Computed values

Task: estimate the AK13 result for Ga5P3As2 (Cm) (at 1 GPa).
Answer: calculated minimum direct band gap 2.339 eV
Experimentally, GaP0.6As0.4 (alloy, F-43m) has a smallest direct gap of 2.16 eV (polycrystal, 1e+17 carriers per cm³, 300 K, electroreflectance).